Crystal, Space group, Functional, Lattice constant a [Å], Lattice constant c [Å]
InGaSb2, P3m1, PBE, 4.533, 7.476